Task: estimate the DD-PBE0 on HSE06 geometries result for the C_B–C_B pair in h-boron nitride (at the measured lattice, charge +1, spin 1/2, about C2v symmetry).
Answer: net spin on all the B atoms 0.18 electrons, net spin on all the C atoms 0.66 electrons and net spin on all the N atoms 0.17 electrons

Q: What does PBEsol on HSE06 geometries give for Ti on Si's site next to interstitial F in 4H-SiC (P63mc) (4H polytype, charge 0, spin 1/2, on the quasi-cubic site of Si, about Cs symmetry, nucleus: Ti with 1 F at 1.87 Å, 4 C at 1.99 to 2.20 Å and 3 Si at 2.53 to 2.58 Å, part of the defect and with the most spin) (remark: transition-metal guests' couplings missed their lab check; this charge is never the stable one; much of the isotropic part may be the PAW potential's error; the orbital term is left out, and may be large)?
A: The isotropic ⁴⁷Ti hyperfine coupling a is 16.6 MHz.

Q: What does HSE06 on r2SCAN geometries give for an In atom (bonded to 6 O; 3.18 Å from the defect) at an O vacancy with one H 3.9 Å away (charge -1; as H on metal; the missing O was bonded to 1 In and 3 Zn; the metals nearest to the vacant site are Zn at 1.5 Å, Zn at 1.7 Å, Zn at 1.8 Å, Zn at 2.6 Å and Zn at 2.9 Å) in amorphous indium zinc oxide with an atomic In:Zn ratio of 1:3 (remark: such values missed their lab check, which had only other elements; a learned potential made the glass; metals trap two of the electrons, and in HSE06 such forms are almost never as stable as charge +1)?
A: The quadrupole coupling C_Q of ¹¹⁵In is -127 MHz.

Q: What does DFT (PBEsol) give for a single Sb adatom on Au(100) (remark: not checked against measurements)?
A: The adsorption energy from the free atom (negative if bound) is -4.145 eV.

Q: What does r2SCAN+rVV10 give for a 3-atom Nb cluster on β-Si3N4(10-10) with 4.5 NH2 and 4.5 NH per nm² (lowest form found, unreacted with the surface) (remark: this method missed its lab check; rests on an intact structure that is metastable against reacting with the surface; the flat form isn't level)?
A: The binding energy per atom against isolated adatoms (positive if bound) is 1.84 eV, the energy per atom relative to the bulk metal is 3.18 eV and the binding energy per atom against free atoms (positive if bound) is 3.58 eV.

Q: What does HSE06 on r2SCAN geometries give for an O atom (bonded to 2 In and 2 Zn; 2.54 Å from the defect) at an O vacancy holding two H (charge +2; as one H on metal and a hydroxyl; the missing O was bonded to 3 In and 1 Zn; nearest metals In at 2.2 Å, In at 2.4 Å, Zn at 2.5 Å, In at 3.1 Å and In at 3.2 Å) in amorphous In-Ga-Zn oxide (In:Ga:Zn = 1:3:6) (remark: such values missed their lab check; a learned potential made the glass)?
A: The quadrupole coupling C_Q of ¹⁷O is -2.63 MHz.

Q: What does r2SCAN meta-GGA give for an extra W atom in fluorosilicate glass (SiOF) with 7% F (charge +3, Fermi level at mid-gap, mean over cells' lowest sites) (remark: not checked against measurements; the glass is a bond-switching model)?
A: The solution energy (against bulk W) is 10.03 eV and the solution energy (against a free W atom) is 2.10 eV.

Q: What does r2SCAN molecular dynamics give for the recoil ejection of SiBr from the surface of initially clean Si(100)-p(2×2) (asymmetric dimers) with 5.1 Br/nm² added (kick along the outward normal to the group SiBr as a whole, which has 3 Si-Si bonds to the surface and whose Si lies 2.10 Å below the highest atom, 1.18 nm² cell at 0 K, one trajectory after a recoil of 17.2 eV)?
A: The gain in potential energy (at 9.43 fs) is 0.92 eV, the gain in potential energy (at 19.32 fs) is 2.71 eV, the gain in potential energy (at 29.53 fs) is 4.40 eV, the gain in potential energy (at 40.14 fs) is 5.36 eV, the gain in potential energy (at 53.14 fs) is 6.37 eV and the gain in potential energy (at 64.96 fs) is 7.27 eV.

Q: What does r2SCAN+rVV10//rev-vdW-DF2 give for CH2 adsorbed on Mo(110) with an Cl precoverage of 8.9 nm⁻² (1.12 nm² cell) (remark: the same calculation in rev-vdW-DF2 missed its lab check on clean surfaces; the layer rearranges into a higher form than its reference, and a lower one may exist)?
A: The formation energy (against CH4(g) and H2(g)) is 1.15 eV and the change in adsorption energy from the clean surface (positive if weaker) is 0.96 eV.

Q: What does rev-vdW-DF2 give for the band of the antisymmetric C-H stretch of CH3 bonded to N (4 modes per cell) at the reacting site after the step SiMe3* → SiMe2* + Me* (earlier: SiMe3(NMe2) dissociates at its bond to NMe2) on bare Al(111) (1.1 nm² cell) (remark: the product may have lower forms)?
A: The mean length of the stretching bonds is 1.104 Å.

Task: estimate the HSE06 hybrid DFT result for Sn on Si's site next to interstitial Cu in α-quartz SiO2 (P3221) (charge +2, spin 1/2, about C1 symmetry).
Answer: net spin on all the Cu atoms 0.78 electrons, net spin on all the O atoms 0.21 electrons, net spin on all the Si atoms 0.00 electrons and net spin on all the Sn atoms 0.00 electrons

Task: estimate the r2SCAN meta-GGA result for O interstitial near the Ge(001) interface with GeO2 (7.6 Å into the Ge from interface 1, bonded to 2 Ge at charge 0, Fermi level at the VBM of Ge, against O2 molecules) (remark: one site in one model; not converged with the cell's size; not checked against measurements).
Answer: formation energy (charge 0) -1.58 eV